{"formula": "alpha-Rb2Te", "sg": "Pnma", "case": "(110) face, 9.4 Å slab", "xc": "HSE06", "EA [eV]": 1.32, "measured": "Rb2Te (phase not stated): electron affinity 0.5 eV"}
{"formula": "CdZnTe2", "sg": "Pmc2_1", "case": "(110) face, 11.5 Å slab", "xc": "TASK", "EA [eV]": 2.89}
{"formula": "In3P2As", "sg": "C2", "case": "(100) face, 18.9 Å slab", "xc": "PBEsol", "EA [eV]": 4.31}
{"formula": "AmCl3", "sg": "P6_3/m", "case": "(0001) face, 4.1 Å slab", "xc": "r2SCAN", "EA [eV]": 6.18}
{"formula": "In2Ga3As3Sb2", "sg": "Imm2", "case": "(100) surface, 6.3 Å film", "xc": "LDA", "EA [eV]": 4.65}
{"formula": "KInS", "sg": "Cmcm", "case": "(001) face, 6.0 Å slab", "xc": "HSE06", "EA [eV]": 2.08}
{"formula": "AuGaSe2", "sg": "I-42m", "case": "(101) face, 5.1 Å slab", "xc": "PBEsol", "EA [eV]": 4.06}
{"formula": "RbBaBr3", "sg": "Pmmn", "case": "(100) surface, 4.9 Å film", "xc": "HSE12s", "EA [eV]": 2.15}
{"formula": "Ca2MnI6", "sg": "P-31m", "case": "2D sheet, 2-layer", "xc": "rVV10", "EA [eV]": 4.21}
{"formula": "NaC", "sg": "Immm", "case": "(010) face, 13.5 Å slab", "xc": "LDA", "EA [eV]": 2.18}
{"formula": "SrTiSb2", "sg": "R-3m", "case": "(11-20) face, 8.2 Å slab", "xc": "WC", "EA [eV]": 3.40}
{"formula": "Ba2MgO3", "sg": "C2/c", "case": "(001) surface, 18.7 Å film", "xc": "WC", "EA [eV]": 0.57}
{"formula": "LiAuS2", "sg": "C2/m", "case": "(100) face, 13.4 Å slab", "xc": "r2SCAN", "EA [eV]": 5.52}
{"formula": "Pb3S2Se", "sg": "Immm", "case": "(100) face, 10.5 Å slab", "xc": "HSE06", "EA [eV]": 4.17}
{"formula": "BaAgP", "sg": "P6_3/mmc", "case": "(11-20) face, 8.9 Å slab", "xc": "PBEsol", "EA [eV]": 2.68}
{"formula": "AcHO2", "sg": "P2_1/m", "case": "(100) face, 17.3 Å slab", "xc": "HSE06", "EA [eV]": 1.03}
{"formula": "LiScSi2O6 pyroxene", "sg": "C2/c", "case": "(001) face, 5.0 Å slab", "xc": "PBEsol", "EA [eV]": 3.00}
{"formula": "YAuO2", "sg": "P6_3/mmc", "case": "(10-10) face, 15.3 Å slab", "xc": "LDA", "EA [eV]": 2.99}
{"formula": "B-Ta2O5", "case": "(110) face, 9.1 Å slab", "xc": "MS2", "EA [eV]": 3.50, "measured": "Ta2O5 (phase not stated): electron affinity 3.3 eV"}
{"formula": "Na2CN2", "sg": "C2/m", "case": "(010) face, 14.8 Å slab", "xc": "N12", "EA [eV]": 1.44}
{"formula": "RbScO2", "sg": "I-42d", "case": "(110) face, 6.3 Å slab", "xc": "HISS", "EA [eV]": 1.24}
{"formula": "Ga5NPAs3", "sg": "Cm", "case": "(010) face, 3.8 Å slab", "xc": "PBEsol", "EA [eV]": 3.55}
{"formula": "SnPtS2Se2", "case": "neutral Sn vacancy (V_Sn) in a sheet, 36-atom supercell", "xc": "PBEsol", "remark": "doubtful", "EA [eV]": 4.71}
{"formula": "YScInN3", "sg": "Pmmn", "case": "(010) face, 9.4 Å slab", "xc": "HSE06", "EA [eV]": 2.00}